First-principles data

Task: estimate the vdW-DF3-opt1 result for rhombohedral MgCd3S2Se2 (R3m, #160) (at a pressure of 4.5 GPa).
Answer: mean atomic volume 24.3 Å3/atom

Q: What does DFT (LDA) give for monoclinic Sc2TiGeO7 (Cm, #8) (remark: doubtful)?
A: The conduction-band effective mass is 2.21 m_e.

Task: estimate the DFT-HSE06 result for monoclinic CaCuO2 (calcium copper oxide) (C2/m, #12) (constrained to the CaAuO2 lattice).
Answer: theoretical bandgap 1.32 eV
When unstrained CaCuO2 (P4/mmm) is measured, the band gap is 1.5 eV.

Task: estimate the DFT-HSE06 result for rhombohedral CuPbF6 (copper lead fluoride) (R-3, #148).
Answer: largest single-site spin moment (m_max) 0.876 μ_B